First-principles data

Crystal  Symmetry  System  Method  Remark  Result
Zn2SnO4  P4122  interstitial Co  r2SCAN  the guest may have taken a host atom's site  distance from the Co atom to its nearest neighbour, O (charge +4) 1.87 Å; distance from the Co atom to its nearest neighbour, O (charge +3) 1.91 Å; distance from the Co atom to its nearest neighbour, O (charge +2) 2.05 Å
A-La<sub>2</sub>O<sub>3</sub>  -  Co<sub>La</sub>  DD-RSH-CAM  -  distance from the Co atom to its nearest neighbour, O (charge +3) 1.81 Å; displacement of the Co atom from the lattice site (charge +3) 0.55 Å; distance from the Co atom to its nearest neighbour, O (charge 0) 1.80 Å; displacement of the Co atom from the lattice site (charge 0) 0.75 Å; distance from the Co atom to its nearest neighbour, O (charge -1) 2.02 Å; displacement of the Co atom from the lattice site (charge -1) 0.77 Å
ZnInGaO4  R3m  interstitial Co  r2SCAN  -  distance from the Co atom to its nearest neighbour, O (charge +2) 2.03 Å; distance from the Co atom to its nearest neighbour, O (charge +1) 2.10 Å